{"formula": "Al₂BiLaO₆", "sg": "I4̄2m", "case": "at p = 1.5 GPa", "xc": "SCAN", "computed VBM–CBM gap [eV]": 2.83}
{"formula": "GeSi₅N₈", "sg": "Pm", "case": "(001) in-plane biaxial strain of +1.5%", "xc": "HSE06@PBE", "computed VBM–CBM gap [eV]": 5.32}
{"formula": "Nb₂Zr₄CN₅", "sg": "Pm", "case": "(100) in-plane biaxial strain of +2%", "xc": "DFT (PBEsol)", "computed VBM–CBM gap [eV]": 0.00}
{"formula": "In₂GeSiO₇", "sg": "Cm", "case": "ε_biax = +1.5% in the (100) plane, all other strains zero", "xc": "DFT (r2SCAN)", "computed VBM–CBM gap [eV]": 2.93}
{"formula": "zinc-blende GaAs", "case": "(001) in-plane biaxial strain of -1.5%", "xc": "GW (G0W0@PBEsol)", "computed VBM–CBM gap [eV]": 1.38, "experiment": "unstrained GaAs (zincblende, F-43m): band gap = 1.43 eV"}
{"formula": "NbTaC", "sg": "P3m1", "case": "+1.2% [11̄00] uniaxial strain", "xc": "DFT (PBE)", "computed VBM–CBM gap [eV]": 0.00}
{"formula": "GeSiO₄", "sg": "Cmmm", "case": "+1.6% [100] uniaxial strain", "xc": "revPBE+D3(BJ)", "computed VBM–CBM gap [eV]": 3.02}
{"formula": "SnGe₂SiO₈", "sg": "Pmmm", "case": "(001) in-plane biaxial strain of -1.5%", "xc": "DFT (PBEsol)", "computed VBM–CBM gap [eV]": 1.67}